Simulation summary

| Formula | Space group | System | Theory | Result |
|---|---|---|---|---|
| Mg5HgO6 | Amm2 | - | DFT-PBEsol | lowest optical phonon frequency at Γ (imaginary shown as negative) 18.21 cm^-1 |
| K3Ta2AsO9 | P-3m1 | - | DFT-PBEsol | lowest optical phonon frequency at Γ (imaginary shown as negative) 160.0 cm^-1; one-third of the trace of the high-frequency dielectric tensor 5.120; static refractive index n(0) averaged over directions 2.263; birefringence n∥ − n⊥ relative to the optic axis -0.006 |
| Mg4InGaBi2N8 | Pm | - | DFT-PBEsol | lowest optical phonon frequency at Γ (imaginary shown as negative) 72.02 cm^-1 |
| Cd4MgSeTe4 | I-4m2 | - | SOGGA | lowest optical phonon frequency at Γ (imaginary shown as negative) 28.03 cm^-1 |
| LaCoGe3 | I4mm | - | hybrid DFT (HSE06) | lowest optical phonon frequency at Γ (imaginary shown as negative) 111.1 cm^-1 |
| Si5C | P-6m2 | - | DFT-PBEsol | lowest optical phonon frequency at Γ (imaginary shown as negative) 64.33 cm^-1 |
| barium triselenide (BaSe3) | Cmcm | - | DFT-PBEsol | lowest optical phonon frequency at Γ (imaginary shown as negative) 42.54 cm^-1 |
| L10 iron platinum | - | at 6 GPa | MEAM (force field) | lowest optical phonon frequency at Γ (imaginary shown as negative) 184.2 cm^-1 |